We ran RPBE//r2SCAN+rVV10 on the etch step (*NH)Si(CH3)3 + HF(g) + H2O(g) → *NH2 + H2O(g) + SiF(CH3)3(g) (HF breaking the last Si-N back bond, with H2O as the proton's relay) on α-cristobalite SiO2(101) with 4.9 single silanols per nm² (1.63 nm² cell) (remark: r2SCAN+rVV10 missed its lab check on barriers; a better way to the gas may need less) and found that its overall barrier (largest rise from any state to a later one, desorption included) is 0.84 eV.
We ran rev-vdW-DF2 on an ordered monolayer of the silanetriol C7H10O3Si (O-H* + R-Si(OH)3 → O-Si(OH)2R* + H2O, R = benzyl) on 4H-SiC(0001):OH, with a 1:1 ratio of OH to top-layer Si atoms (2-molecule cell, 3.49 molecules/nm²) (remark: this kind of calculation missed its lab check; on the hexagonally stacked one of this polytype's two terraces; such tilts were far too large; the silanes aren't cross-linked) and found that its mean tilt of the tails from the surface normal is 23 degrees.
We ran r2SCAN meta-GGA on the hydrogen-tantalum pair (H_i–Ta_W) in 2H-tungsten disulfide (P63/mmc) (2H polytype, at the measured lattice, charge 0, C2v symmetry, atom: the defect's H, with 2 W and 1 Ta as neighbours) and found that its single-atom (Einstein) wavenumber (stiffest axis, with all other atoms held) is 1625 cm-1, its single-atom (Einstein) wavenumber (middle axis, with all other atoms held) is 1596 cm-1 and its single-atom (Einstein) wavenumber (softest axis, with all other atoms held) is 763 cm-1.
When interstitial H in amorphous In2O3 (in cells of 150 atoms) is calculated with DD-PBE0 (remark: a learned potential made the glass; the activation energy is too high, to judge by measurements on In-Ga-Zn oxides), the standard deviation over samples of the long-range migration barrier from the deepest site (charge +1) is 0.11 eV.
When the decomposition of surface-bound SiH2I2 to surface-bound SiHI2 and H on Si-terminated IrSi(011) (b < a < c) bearing an F precoverage of 5.1 per nm² (lateral cell area: 1.57 nm²) is calculated with harmonic transition-state theory on RPBE//rev-vdW-DF2 (remark: any barrier to entering the layer is left out; the saddle is mainly another motion than the bond's breaking), the log10 of the reaction probability per collision from the gas (300 °C, if the layer doesn't block it) is -10.3.
We ran r2SCAN+rVV10 on a gain peak (mostly the C-O stretch of CO bonded to three Rh) in the infrared difference spectrum (after less before, reacting groups only, field normal to the surface, 20 cm-1 line width) of the step CoCp(CO)2 → Co(C5H5)(CO)* + CO* on bare Rh(111) (1.0 nm² cell) (remark: not checked against measurements; the product may have lower forms) and found that its infrared intensity gained (per cell, as that of one line of the same height) is 57 km/mol.
We ran r2SCAN meta-GGA on a sulfur vacancy in zinc-blende ZnS (charge state -2) (remark: such values missed their lab check, which had only other elements) and found that its initial-state Zn 2p binding-energy shift from the perfect crystal (mean over 4 atoms 1.9 Å from the defect's centre) is -1.20 eV, its initial-state S 2p binding-energy shift from the perfect crystal (mean over 4 atoms 3.6 Å from the defect's centre) is -0.85 eV and its initial-state S 2p binding-energy shift from the perfect crystal (mean over 8 atoms 3.9 Å from the defect's centre) is -0.93 eV.
We ran RPBE on r2SCAN geometries on vacancy-assisted tungsten migration in NiSi2 (nickel disilicide) (Fm-3m) (substitutional on the Ni site, paired with V_Ni) (remark: not checked against measurements) and found that its solute-vacancy binding energy (positive if they attract) is 0.19 eV.
We ran HISS on the hydrogen-nitrogen pair (H_i–N_As) in GaAs (gallium arsenide) (total spin moment of 1 μB in the 0 charge state and 0 μB in the -1 charge state, with a metastable structure in the 0 charge state) (remark: one vibration describes it poorly; the carrier changes its orbital on the way; from an extrapolated curve; such barriers missed their lab check, and real ones can be far lower) and found that its Marcus capture barrier (electron capture at charge 0) is 0.01 eV, its classical capture barrier from the configuration-coordinate curves (hole capture at charge -1) is 0.00 eV and its Marcus capture barrier (hole capture at charge -1) is 0.00 eV.
We ran ωB97X-D3(BJ) on the reactant complex of the gas-phase ligand exchange In(CH3)Cl2 + Al(CH3)3 → In(CH3)2Cl + Al(CH3)2Cl (singlet) and found that its In-Cl distance (bond that the reaction breaks) is 2.32 Å, its In-Cl Mayer bond order (bond that the reaction breaks) is 0.99, its Al-C distance (bond that the reaction breaks) is 2.20 Å, its Al-C Mayer bond order (bond that the reaction breaks) is 0.55, its In-C distance (bond that the reaction forms) is 2.28 Å and its In-C Mayer bond order (bond that the reaction forms) is 0.58.
We ran HSE06 hybrid DFT on Ir on B's site in cubic BAs (F-43m) (remark: spin-orbit coupling matters here, and is left out; less sure for a partly filled d or f shell; a charge may not be stable) and found that its transition level above valence band (+2/+1) is 0.07 eV and its transition level below conduction band (+2/+1) is 1.76 eV.
We ran r2SCAN with half a core hole on an O atom (neighbours Ga at 1.86 Å (which has 5 O), Ga at 1.86 Å (3 O); 3.15 Å from the defect) at an O vacancy (charge 0; the missing O was bonded to 3 Ga; nearest metals Ga at 1.5 Å, Ga at 1.7 Å, Ga at 2.5 Å, Ga at 3.3 Å and Ga at 3.5 Å) in amorphous oxide with a metal composition of In:Ga:Zn = 1:4:1 (1 eV broadening, energies calibrated against the measured ZnO peak) (remark: such values missed their lab check; a learned potential made the glass) and found that its onset of the O K-edge absorption (where the cross-section reaches 0.25 Mb) is 531.69 eV, its centroid of the O K-edge absorption (over 528 to 548 eV) is 538.68 eV, its peak energy of the O K-edge absorption (1st of 4 peaks) is 534.6 eV, its peak energy of the O K-edge absorption (2nd of 4 peaks) is 536.7 eV, its peak energy of the O K-edge absorption (3rd of 4 peaks) is 542.3 eV and its peak energy of the O K-edge absorption (4th of 4 peaks) is 544.5 eV.
When the decomposition of surface-bound CH3OH to surface-bound CH3O and H on Ir(111) with 7.8 coadsorbed Cl atoms per nm² (lateral cell area: 1.03 nm²) is calculated with rev-vdW-DF2 (remark: the layer rearranges into a higher form than its reference, and a lower one may exist; the search may have missed a lower arrangement of the layer), the O-H distance in the transition state (breaking bond) is 1.73 Å, the magnitude of the transition state's imaginary frequency (rigid slab) is 69 cm-1, the net Bader charge on the adsorbate in the transition state is -0.19 e and the zero-point correction to the forward barrier is -0.16 eV.
When a Zn atom (bonded to 4 O; 3.08 Å from the defect) at interstitial H (charge -1; as a hydroxyl; nearest metals Zn at 2.3 Å, Zn at 2.4 Å, Ga at 2.6 Å, Zn at 2.6 Å and In at 3.0 Å) in amorphous oxide with a metal composition of In:Ga:Zn = 1:3:6 is calculated with HSE06 on r2SCAN geometries (remark: such values missed their lab check; a learned potential made the glass; metals trap two of the electrons, and in HSE06 such forms are almost never as stable as charge +1; includes a lasting rearrangement of the glass), the quadrupole coupling C_Q of ⁶⁷Zn is 16.8 MHz.
When the third transition state in the aqueous cleavage of the Ge-Ge bond of Ge(GeH3)(OH)2-GeH3 (a cluster model of germanium) by F⁻ (1 further explicit water, etchant at 1 mol/L, associative path; at this point: H transfer) is calculated with ωB97M-V/SMD//B3LYP-D4, the intrinsic atomic orbital charge on the central Ge is 1.36 e and the intrinsic atomic orbital charge on the leaving Ge is -0.08 e.
We ran DD-r2SCAN on Nb on Zr's site next to Sc on Zr's site in monoclinic ZrO2 (P21/c) (in its lowest form at each charge) (remark: the pair may not be bound; the supercell may bias an open shell's anisotropy; not checked against measurements) and found that its lowest principal value of the elastic dipole (positive if it expands the crystal) (charge -2, Fermi level at the valence band top) is -1.5 eV, its middle principal value of the elastic dipole (positive if it expands the crystal) (charge -2, Fermi level at the valence band top) is 0.0 eV and its highest principal value of the elastic dipole (positive if it expands the crystal) (charge -2, Fermi level at the valence band top) is 9.0 eV.
We ran DD-PBE0 on HSE06 geometries on the zirconium-tantalum pair (Zr_Hf–Ta_Hf) in HfO2 (hafnium oxide) (Pca21) (charge 0, spin 1/2, about C1 symmetry, nucleus: Hf with 7 O at 2.04 to 2.25 Å, 3.52 Å from the atom with the most spin) (remark: the electron may be partly the host's own) and found that its net spin on the atom (in its Voronoi cell) is 0.002 electrons.
When Y-for-Mo substitution in amorphous MoN (averaged over sites) is calculated with r2SCAN meta-GGA (remark: a learned potential made the glass), the Bader charge of Y is 1.77 e, the Bader volume of Y is 12.1 Å³, the magnetic moment of Y is 0 μB and the distance from Y to its nearest atom is 2.23 Å.
When the band of the rock of BH3 bonded to Si (2 modes per cell) at the reacting site after the step B2H6(g) → BH3* + BH3(g) (at two neighbouring top atoms (bare Si and bare Si)) on otherwise hydrogen-terminated Si(111) surface (A_cell = 1.2 nm²) is calculated with rev-vdW-DF2 (remark: not checked against measurements; the product may have lower forms), the infrared intensity (per cell, field normal to the surface) is 5.3 km/mol.
We ran PBEsol on HSE06 geometries on the yttrium-yttrium pair (Y_Zr–Y_Zr) in ordered Hf0.5Zr0.5O2 (Pc) (polar orthorhombic phase, Hf and Zr in alternate (001) planes, charge -1, spin 1/2, about C1 symmetry, nucleus: Y with 7 O at 2.16 to 2.35 Å, part of the defect, 4.43 Å from the atom with the most spin) (remark: this charge is never the stable one) and found that its net spin on the atom (in its Voronoi cell) is 0.001 electrons.
We ran RPBE//rev-vdW-DF2 on cleavage of hydrogen from surface-bound CH3C(CH2)CH3, with CH3C(CH2)CH2 and H both staying adsorbed, on NiAl(100) terminated by aluminum (remark: not checked against measurements) and found that its reaction energy (each species adsorbed separately) is -0.28 eV.
We ran TASK on an O vacancy with added H near the interface of orthorhombic Hf0.5Zr0.5O2(100) on amorphous SiO2 (1.8 Å into the orthorhombic Hf0.5Zr0.5O2 from interface 1) (remark: one site in one model; a metastable level in HSE06; the same calculation in HSE06 missed its lab check) and found that its transition level above valence band of orthorhombic Hf0.5Zr0.5O2 (+1/0) is 4.72 eV and its transition level above valence band of orthorhombic Hf0.5Zr0.5O2 (0/-1) is 3.93 eV.
When an extra W atom in amorphous Ga2O3 (Fermi level at mid-gap) is calculated with r2SCAN meta-GGA (remark: not checked against measurements; a learned potential made the glass; a higher charge may be more stable; charge or spin leaves the guest in some cells), the most stable charge state is 5 e.
When the vacancy-zinc pair (V_N–Zn_Al) in AlN (aluminum nitride) (total spin moment of 1 μB in the -1 charge state and 0 μB in the -2 charge state) is calculated with DD-r2SCAN (remark: a lower electronic state was found; such values missed their lab check), the relaxation energy (charge -1, from the geometry of charge -2) is 0.84 eV, the Huang Rhys factor (charge -1, from the geometry of charge -2) is 17, the effective phonon energy (charge -1, along the -1/-2 configuration coordinate) is 42 meV, the relaxation energy (charge -2, from the geometry of charge -1) is 0.80 eV, the Huang Rhys factor (charge -2, from the geometry of charge -1) is 16 and the effective phonon energy (charge -2, along the -1/-2 configuration coordinate) is 43 meV.
We ran DFT (PBEsol) on layered hexagonal (held flat) AlN with C on 2.08% of the anion sites and O on 2.08% of the anion sites (relaxed lattice, Al48CN46O simulation cell) (remark: the same calculation in HSE06 missed its lab check) and found that its theoretical band gap (counting any defect levels) is 3.18 eV.
When a single Ni interstitial in bond-switching amorphous SiO2 of ordinary density (in charge state -1, EF = (E_VBM + E_CBM)/2, averaged over the most favourable site per cell) is calculated with PBEsol on r2SCAN geometries (remark: not checked against measurements; the glass is a bond-switching model), the solution energy (against bulk Ni) is 5.07 eV and the solution energy (against a free Ni atom) is -0.39 eV.
When a Ga dangling bond (backed by three N) with added OH (charge 0; 0.2 Å into the amorphous Al2SiO5 from the interface at the Ga face (0001) of GaN; nearest its centre are O at 0.6 Å, H at 1.0 Å and Ga at 1.4 Å) in a stack of Al2SiO5 on GaN(0001) is calculated with PBEsol on HSE06 geometries (remark: atoms' shifts narrowly missed their lab check; one small model of the interface), the initial-state O 1s binding-energy shift caused by the defect (one atom 3.2 Å from the defect's centre, the higher in value of 2 sorts there) is -0.04 eV, the initial-state Ga 2p binding-energy shift caused by the defect (one atom 3.3 Å from the defect's centre) is 0.06 eV, the initial-state Al 2p binding-energy shift caused by the defect (one atom 3.4 Å from the defect's centre) is 0.12 eV, the initial-state Si 2p binding-energy shift caused by the defect (one atom 3.5 Å from the defect's centre) is 0.05 eV, the initial-state Al 2p binding-energy shift caused by the defect (one atom 4.2 Å from the defect's centre) is 0.08 eV and the initial-state Ga 2p binding-energy shift caused by the defect (one atom 4.3 Å from the defect's centre) is 0.14 eV.
We ran DD-r2SCAN on a magnesium atom occupying a titanium lattice site in rutile (titanium dioxide) (total spin moment of 0 μB in the 0 charge state and 1 μB in the -1 charge state, with a metastable structure in the -1 charge state) (remark: the same atoms are lower as another defect; one charge is never the lowest (negative U); depends on the cell's size; from an extrapolated curve; such barriers missed their lab check, and real ones can be far lower) and found that its classical capture barrier from the configuration-coordinate curves (electron capture at charge 0) is 0.04 eV and its Marcus capture barrier (electron capture at charge 0) is 0.05 eV.
When O3 adsorbed on Ru(0001) precovered with 1.3 dmbd per nm² (1.59 nm² cell, dmbd: 2,3-dimethylbutadiene) is calculated with r2SCAN+rVV10//rev-vdW-DF2 (remark: the same calculation in rev-vdW-DF2 missed its lab check on clean surfaces; includes a transfer of charge that depends on the cell, and is probably overstated; an adsorbed state may be short-lived; only a state on top of the layer, and a chemisorbed one may have been missed; it may split as it lands), the adsorption energy (negative if bound) is -0.91 eV.
When an O atom (bonded to 2 Si at 1.61 to 1.66 Å with an angle of 145°; 3.4 Å from the defect's centre; 0.5 Å into the amorphous SiO2 from the interface) at a Si dangling bond (backed by two Si and one Ge) (charge 0; spin moment 1 μB; 1.0 Å into the Si0.75Ge0.25 from the interface) in a stack of nitrided SiO2 on Si0.75Ge0.25(110) pseudomorphically strained to Si is calculated with HSE06 ΔSCF (remark: atoms' shifts narrowly missed their lab check; one small model of the interface; the mean of any spin-split line), the core-level O 1s binding-energy shift (relative to the mean line inside the amorphous SiO2 without the defect) is -0.67 eV.
When zb-AlN:Be,Sn with Be on 4.17% and Sn on 4.17% of cation sites (zero stress, one Al44Be2Sn2N48 special quasirandom structure (SQS)) is calculated with DFT (PBEsol) (remark: not checked against measurements), the lattice constant a is 4.385 Å.
We ran transition-state theory on HSE06-D3(BJ)//r2SCAN+rVV10 with a ωB97M-V cluster correction on the reaction N-Zr(NH2)2(NMe2)* + NH3 → N-Zr(NH2)3* + HNMe2 (co-reactant's ligand exchange; following N-H* + Zr(NMe2)4 → N-Zr(NMe2)3* + HNMe2 and then N-Zr(NMe2)3* + NH3 → N-Zr(NH2)(NMe2)2* + HNMe2 and then N-Zr(NH2)(NMe2)2* + NH3 → N-Zr(NH2)2(NMe2)* + HNMe2; the grafted Zr is bonded to one N, one NH and one NH2 of the surface) on NH2/NH-terminated β-Si3N4(0001) (6.0 and 6.0 nm⁻², respectively) (lateral cell size 1.50 nm²) (remark: r2SCAN+rVV10 missed its lab check on barriers) and found that its log10 of the rate constant of crossing the barrier in s⁻¹ (from the adsorbed state, 300 °C) is 5.6 and its log10 of the rate constant of crossing the barrier in s⁻¹ (from the adsorbed state, 400 °C) is 6.6.